Relaxed structures from a DFT study of the aqueous cleavage of the Si-O bond of Si(NH2)(OH)2-OSiH3 (a cluster model of silicon oxynitride) by HO2⁻ (keeping its O-O bond); 3 further explicit waters

They can include metastable forms and fragments. Learned potentials proposed many of the starting structures.

The reactants' complex (14 H, 1 N, 8 O and 2 Si atoms, charge -1, singlet), relaxed in B3LYP-D4 in a continuum of water:
25
pbc="F F F"
N -1.667 0.538 -0.553
Si -0.407 0.975 0.565
O 0.964 0.278 0.158
O -0.936 0.525 2.075
O -0.309 2.622 0.661
Si 0.654 3.857 1.151
O -0.18 -2.235 1.728
O 1.099 -2.125 1.06
O 1.252 -0.392 -2.372
O -1.774 -2.282 -0.441
O 0.693 -3.003 -1.637
H -2.597 0.909 -0.348
H -1.465 0.73 -1.536
H 1.092 -1.152 0.713
H -0.793 -0.429 2.236
H 1.974 3.794 0.474
H -0.016 5.132 0.801
H 0.868 3.805 2.62
H 0.939 -2.895 -0.694
H 2.17 -0.218 -2.626
H 1.176 -0.088 -1.413
H -0.821 -2.364 0.968
H -1.788 -1.287 -0.528
H 0.926 -2.123 -2.021
H -1.052 -2.571 -1.041

The products' complex (14 H, 1 N, 8 O and 2 Si atoms, charge -1, singlet), relaxed in B3LYP-D4 in a continuum of water:
25
pbc="F F F"
N -1.019 1.35 3.005
Si -0.898 1.19 1.05
O 0.091 -0.117 1.287
O -0.196 2.711 1.076
O 1.386 -0.921 -0.886
Si 2.986 -1.1 -0.756
O -0.987 1.094 -0.736
O 0.28 1.36 -1.394
O -2.231 -1.001 -2.033
O -0.152 -2.857 -1.756
O -2.563 0.999 1.096
H -1.42 0.509 3.43
H -0.097 1.486 3.43
H 0.554 -0.485 0.481
H 0.11 2.995 0.202
H 3.738 0.059 -1.33
H 3.437 -1.23 0.664
H 3.479 -2.319 -1.468
H 0.768 0.475 -1.284
H -1.555 -1.714 -1.982
H -1.8 -0.242 -1.576
H 0.481 -2.139 -1.44
H 0.202 -3.148 -2.609
H -1.603 2.138 3.299
H -2.993 0.908 0.233

An intermediate (14 H, 1 N, 8 O and 2 Si atoms, charge -1, singlet), relaxed in B3LYP-D4 in a continuum of water:
25
pbc="F F F"
N 0.295 1.345 -0.212
Si -0.727 0.132 0.545
O -0.033 -1.369 0.912
O -2.365 0.338 0.922
O -1.18 -0.507 -1.077
Si -0.557 -1.764 -1.911
O 2.511 -0.638 2.32
O 2.196 0.647 2.905
O -0.295 0.833 2.139
O -2.658 1.274 -2.521
O 2.827 0.207 -0.217
H 0.462 2.202 0.311
H 0.101 1.567 -1.185
H 0.63 -1.32 1.621
H -2.941 -0.015 0.229
H 0.93 -1.743 -1.968
H -1.059 -1.666 -3.31
H -0.983 -3.087 -1.382
H -0.839 0.482 2.857
H 2.73 -0.392 1.376
H 1.224 0.762 2.645
H -2.121 0.632 -1.993
H -2.85 1.994 -1.902
H 1.912 0.624 -0.268
H 2.79 -0.539 -0.836

An intermediate (14 H, 1 N, 8 O and 2 Si atoms, charge -1, singlet), relaxed in B3LYP-D4 in a continuum of water:
25
pbc="F F F"
N -1.665 1.545 -1.83
Si -0.803 0.429 -0.398
O -0.551 -0.681 -1.62
O -0.071 -0.533 0.879
O -2.324 0.46 0.32
Si -2.851 0.009 1.809
O 2.436 1.245 1.099
O 2.005 0.437 2.25
O 1.527 -2.439 -1.121
O 3.329 -0.51 -0.529
O 0.206 1.716 -0.159
H -2.028 2.425 -1.455
H -1.003 1.786 -2.572
H 0.127 -1.37 -1.426
H -0.231 -1.486 0.841
H -4.286 0.38 1.89
H -2.737 -1.456 2.025
H -2.123 0.715 2.893
H 1.212 -0.022 1.868
H 2.22 -1.761 -0.893
H 1.843 -2.857 -1.935
H 2.99 0.202 0.144
H 4.164 -0.838 -0.166
H -2.45 1.063 -2.274
H 1.065 1.542 0.359

An intermediate (14 H, 1 N, 8 O and 2 Si atoms, charge -1, singlet), relaxed in B3LYP-D4 in a continuum of water:
25
pbc="F F F"
N -0.664 -0.815 0.976
Si 0.266 0.756 0.186
O 0.53 1.234 1.86
O 1.062 2.15 -0.507
O 1.733 -0.249 0.16
Si 2.885 -0.482 1.291
O -0.16 0.024 -1.477
O 0.934 -0.633 -2.187
O -2.179 -1.664 -1.895
O -3.637 0.15 -0.285
O -1.309 1.529 0.056
H -0.511 -1.66 0.421
H -0.326 -1.01 1.921
H 0.853 2.143 1.898
H 1.999 1.989 -0.678
H 3.915 -1.379 0.699
H 3.566 0.776 1.695
H 2.362 -1.148 2.514
H 1.575 -0.737 -1.438
H -2.373 -1.631 -2.843
H -1.412 -1.036 -1.763
H -3.304 -0.556 -0.879
H -2.831 0.71 -0.15
H -1.677 -0.686 1.043
H -1.294 2.224 -0.616

An intermediate (14 H, 1 N, 8 O and 2 Si atoms, charge -1, singlet), relaxed in B3LYP-D4 in a continuum of water:
25
pbc="F F F"
N 1.603 0.558 -0.498
Si 0.041 -0.003 -1.054
O -0.16 -1.048 -2.363
O -1.397 0.581 -0.353
O 0.083 -1.376 0.061
Si 0.191 -2.988 -0.196
O 0.03 1.48 -2.11
O -1.256 1.697 -2.755
O 1.253 1.714 2.06
O -1.09 2.953 1.108
O -0.063 -0.691 2.715
H 2.257 -0.168 -0.21
H 2.089 1.248 -1.068
H -0.202 -0.594 -3.216
H -1.818 -0.047 0.25
H 1.374 -3.354 -1.017
H -1.023 -3.548 -0.846
H 0.335 -3.641 1.132
H -1.874 1.582 -2.004
H 1.422 1.375 1.138
H 0.803 0.947 2.475
H -1.3 2.182 0.537
H -0.254 2.663 1.537
H -1.003 -0.57 2.917
H -0.04 -0.948 1.76
